Simulation summary

YAg3Sc2S6 [C2/m]
functional: r2SCAN
formation energy: -1.44 eV per atom